Mg_{In}–Hf_{In} in bixbyite In₂O₃ in No. 206 (charge +1, spin 1/2, on the In site with 6 O at a mean 2.18 Å and the In site with 6 O at a mean 2.19 Å, about C1 symmetry, nucleus: O with 1 Mg at 2.18 Å and 2 In at 2.19 to 2.29 Å, with the most spin) was studied in DFT-HSE06, where its net p spin on the atom (in its PAW sphere) equals 0.634 electrons. Within r2SCAN on r2SCAN+rVV10 geometries, an m-HfO₂ (001) slab in vacuum (P21/c, 6 cation layers) (2 × 1 lateral supercell, no passivation, Sm_Hf ×2 and V_O ×1 per 53 Å² cell, dopants in the mid-slab layers) (remark: not checked against measurements; the doped film is only metastable) is found to have a solution energy (taking up bixbyite Sm2O3 and giving off monoclinic HfO2) of 0.876 eV per Sm and a magnitude of the change on doping in the vacuum-level step of 0.56 eV.